{"formula": "diffusive transport of magnesium in the bulk of ruthenium", "xc": "DFT-PBEsol", "remark": "the same calculation in r2SCAN missed its lab check", "migration barrier of the pair of substitutional Mg and a vacancy on Ru sites [eV]": 2.43}